DFT results

Task: estimate the r2SCAN+rVV10 result for LuTeI (Pmmn).
Answer: magnetic moment 0.00 Bohr magnetons per atom

Task: estimate the rev-vdW-DF2 result for BeICl (Immm).
Answer: magnetic moment 0.00 Bohr magnetons per atom

Q: What does r2SCAN meta-GGA give for ScRh3B2 (Cm)?
A: The magnetic moment is 0.00 Bohr magnetons per atom.

Task: estimate the r2SCAN meta-GGA result for TbSc4S5 (I4/m) (remark: 4f moments left out).
Answer: magnetic moment 0.00 Bohr magnetons per atom

Q: What does r2SCAN meta-GGA give for CsGaOBr2 (P-4)?
A: The magnetic moment is 0.00 Bohr magnetons per atom.

Q: What does r2SCAN meta-GGA give for SrPdZn2 (Cmcm)?
A: The magnetic moment is 0.00 Bohr magnetons per atom.

Q: What does r2SCAN+rVV10 give for CsPt2Ge2 (I4/mmm)?
A: The magnetic moment is 0.00 Bohr magnetons per atom.

Task: estimate the r2SCAN meta-GGA result for K3BF6 (Fm-3m).
Answer: magnetic moment 0.00 Bohr magnetons per atom

Task: estimate the r2SCAN+rVV10 result for Cs3CoCl6 (Fm-3m).
Answer: magnetic moment 0.00 Bohr magnetons per atom

Task: estimate the r2SCAN meta-GGA result for Li2CuGe (F-43m).
Answer: magnetic moment 0.00 Bohr magnetons per atom

Task: estimate the r2SCAN meta-GGA result for TaNbTc2 (Fm-3m).
Answer: magnetic moment 0.00 Bohr magnetons per atom

Q: What does r2SCAN+rVV10 give for AgAl2AsTe2 (I-4m2)?
A: The magnetic moment is 0.00 Bohr magnetons per atom.